monoclinic Li6Tl3In (P21/m) was studied in r²SCAN, where its resistivity times mean free path along worst axis equals 19.0 ×10⁻¹⁶ Ω m².
monoclinic La3NiSn3 (C2/m) was studied in r²SCAN, where its resistivity times mean free path along worst axis equals 47.7 ×10⁻¹⁶ Ω m² and its spin polarisation of current equals 26 %.
tetragonal SrCaLa2Ir (P4/mmm) was studied in r²SCAN, where its resistivity times mean free path along worst axis equals 42.6 ×10⁻¹⁶ Ω m².
Within r2SCAN+rVV10, monoclinic Ba2UCu2As4 (C2/m) is found to have a resistivity times mean free path along worst axis of 133 ×10⁻¹⁶ Ω m².
Within r²SCAN, tetragonal SrMg4Si2 (P42/mnm) is found to have a resistivity times mean free path along worst axis of 31.7 ×10⁻¹⁶ Ω m².
orthorhombic Sr3Au2Ga3 (Cmcm) was studied in r²SCAN, where its resistivity times mean free path along worst axis equals 37.3 ×10⁻¹⁶ Ω m².
tetragonal VAgZn2 (P4/mmm) was studied in r²SCAN, where its resistivity times mean free path along worst axis equals 44.7 ×10⁻¹⁶ Ω m².
tetragonal GdMo4C4 (I4/m) was studied in r²SCAN, where its resistivity times mean free path along worst axis equals 18.7 ×10⁻¹⁶ Ω m².
Within r²SCAN, monoclinic Ag5Al2 (C2/c) is found to have a resistivity times mean free path along worst axis of 12.4 ×10⁻¹⁶ Ω m².
orthorhombic Zr3PdPt2Zn2Al (Amm2) was studied in r²SCAN, where its resistivity times mean free path along worst axis equals 45.2 ×10⁻¹⁶ Ω m².
Within r²SCAN, Ti3Nb3Ir2 (R32) is found to have a resistivity times mean free path along worst axis of 16.3 ×10⁻¹⁶ Ω m².
Within r²SCAN, hexagonal HfOsAs (P-62m) is found to have a resistivity times mean free path along worst axis of 37.7 ×10⁻¹⁶ Ω m².
Within r²SCAN, CuAu14Al (Amm2) is found to have a resistivity times mean free path along worst axis of 12.3 ×10⁻¹⁶ Ω m².
Within r²SCAN, Zr13Co2 (P-1) is found to have a resistivity times mean free path along worst axis of 28.7 ×10⁻¹⁶ Ω m².
Within r²SCAN, monoclinic CuAu2ZnGa (P21/m) is found to have a resistivity times mean free path along worst axis of 15.6 ×10⁻¹⁶ Ω m².
monoclinic Ta2Nb2In (C2/m) was studied in r²SCAN, where its resistivity times mean free path along worst axis equals 15.2 ×10⁻¹⁶ Ω m².